Simulation summary

| crystal | system | theory | calculated maximum bandgap in the neighbourhood of the Fermi energy [eV] | calculated E_gap (HOMO-LUMO) [eV] | expt. |
|---|---|---|---|---|---|
| zinc-blende gallium nitride | substitutional iridium on the gallium site, 1 in 16 | LDA | 0.646 | 0.000 | undoped GaN (cubic, F-43m): band gap 3.3 eV |